Crystal & Space group & Case & Functional & Surface energy [J/m2] \\
\hline
Y5LaSb6 (131) surface & C2/m & outermost layer Y5LaSb6, subsurface Y5LaSb6 & r2SCAN+rVV10 & 0.72 \\
Ca2As (110) surface & I4/mmm & outermost layer half a layer of Ca, subsurface CaAs & r2SCAN+rVV10 & 0.63 \\
BiEu2S4 (101) surface & Pnma & outermost layer S, subsurface Bi and Eu & r2SCAN meta-GGA & 0.59 \\
PbPdCa (10-10) surface & P-62m & outermost layer Ca, subsurface Pd & r2SCAN meta-GGA & 0.88 \\
Lu2SiO5 (lutetium monosilicate) & P2_1/c & (10-1)-oriented surface, outermost layer O, subsurface O, O and Lu & r2SCAN meta-GGA & 0.96 \\
GaAu3Ca (100) surface & Pa-3 & outermost layer Au, subsurface CaGa & r2SCAN meta-GGA & 0.88 \\
Ba3Ti2O7 & I4/mmm & (001) surface, ending in BaO over TiO2 & r2SCAN meta-GGA & 0.40 \\
PdNiZnF6 (10-10) surface & P-31c & outermost layer half a layer of Pd2F4, subsurface ZnNiF4 & r2SCAN+U & 0.91 \\
Ga2Sr2O5 (010) surface & Pbca & outermost layer Sr, subsurface half a layer of Sr and O & r2SCAN meta-GGA & 1.13 \\
CsSmMnSe3 & Cmcm & (011) surface, ending in Mn over Se & r2SCAN+rVV10 & 0.53 \\
Bi6Al2Ca5 (010) surface & Pbam & outermost layer Ca, subsurface Bi & r2SCAN+rVV10 & 0.79 \\
yellow thallium monoiodide (001) surface & - & outermost layer half a layer of TlI, subsurface TlI & r2SCAN+rVV10 & 0.29 \\